Simulation summary

Compound & Space group & System & Method & Theoretical band gap [eV] \\
\hline
BaB2C2 & I4/mcm & start: HSE06 & GW (G0W0 from HSE06) & 0.67 \\